r2SCAN predicts that monoclinic PbYF5 (space group C2/c, No. 15) has a ΔHf of -3.7 eV/atom.

r2SCAN gives Au6AlBi (space group P4/mmm) a ΔHf of -0.1 eV/atom.

r2SCAN gives cubic MgTiPtCu (space group F-43m, No. 216) a ΔHf of -0.6 eV/atom.

r2SCAN+rVV10 gives Cs2TaI2Cl4 (space group I4/mmm) a ΔHf of -1.7 eV/atom.

r2SCAN predicts that trigonal Sr6RhCu (space group P-31c, No. 163) has a ΔHf of -0.1 eV/atom.

r2SCAN predicts that orthorhombic Au4ZnAl2 (space group Pbam, No. 55) has a ΔHf of -0.3 eV/atom.

r2SCAN+rVV10 predicts that orthorhombic FrYbCuS3 (space group Cmcm, No. 63) has a ΔHf of -1.4 eV/atom.

r2SCAN+rVV10 gives Er(OH)2Br (space group P21/m) a ΔHf of -2.3 eV/atom.

r2SCAN gives orthorhombic NbVAs (space group Pnma, No. 62) a ΔHf of -0.6 eV/atom.

r2SCAN predicts that orthorhombic Ta4NbB6 (space group Cmmm, No. 65) has a ΔHf of -0.9 eV/atom.

r2SCAN predicts that Sr2InTeO6 (space group P21/c) has a ΔHf of -2.2 eV/atom.

r2SCAN gives tetragonal CsRbCl2F2 (space group I4mm, No. 107) a ΔHf of -2.0 eV/atom.